DFT results

compound, system, functional, remark, ¹⁷O QCC (C_Q) [MHz], quadrupolar asymmetry parameter ηQ
amorphous phase of In-Ga-Zn-O with 3:1:2 cation stoichiometry, "O atom (neighbours Ga at 1.90 Å (which has 5 O), Zn at 1.91 Å (5 O), In at 2.08 Å (5 O); 2.57 Å from the defect) at an O vacancy (charge +2; the missing O was bonded to 3 In and 1 Zn; nearest metals In at 2.4 Å, In at 2.5 Å, In at 2.6 Å, Zn at 2.8 Å and In at 3.5 Å)", HSE06 on r2SCAN geometries, such values missed their lab check; a learned potential made the glass, 5.05, 0.70
amorphous In2O3, "O atom (bonded to 4 In; 3.45 Å from the defect) at interstitial H (charge -1; as a hydroxyl; nearest metals In at 2.6 Å, In at 2.7 Å, In at 2.7 Å, In at 2.8 Å and In at 2.9 Å)", r2SCAN, "such values missed their lab check; a learned potential made the glass; it may ionize in a larger cell; metals trap two of the electrons, and in HSE06 such forms are almost never as stable as charge +1", 2.36, 0.87